First-principles data

We ran TASK on r2SCAN geometries on InAs (F-43m) with Be on 1.56% of the In sites (2.8×10²⁰ cm⁻³) (periodic array of neutral dopants, at the undoped r2SCAN+rVV10 lattice, no spin-orbit coupling) (remark: not checked against measurements) and found that its doped-to-undoped band velocity ratio at the Fermi surface, corrected for supercell band folding is 0.98, its spectral weight of the band crossing E_F after unfolding is 99 %, its proportion of the band's wavefunction weight on Be sites at E = E_F is 0.2 % and its host band weight on the substitution site before doping (at the Fermi surface) is 0.4 %.